DFT results

Compound; Symmetry; Case; Method; Calculated smallest direct gap [eV]
rhombohedral In4P3As; R3m, rhombohedral; -; HSE06; 0.969
cubic Fr2NaGaF6; Fm-3m, cubic; -; HSE06; 7.737
tetragonal GaAl2P2Sb; I-4m2, tetragonal; -; vdW-DF-cx; 1.083
AlB2N2P; I-4m2; +3% uniaxial strain along [001]; HSE06; 2.289